atomic O adsorbed on TiN(111), with a full layer of O in the places of the next N, coverage 1.08 per nm²; r²SCAN+rVV10 (remark: an idealized termination; a bond of the surface opens); Q_Bader(adsorbate), net: -0.84 e; ΔΦ: 0.57 eV; unsigned net spin moment of the adsorbate by Hirshfeld population analysis: 0.00 μ_B
InMe3 adsorbed on θ-TaN(0001), with a full layer of NH in the places of the next N, coverage 1.12 per nm², intact; r²SCAN+rVV10 (remark: an idealized termination); Q_Bader(adsorbate), net: -0.01 e; ΔΦ: 0.47 eV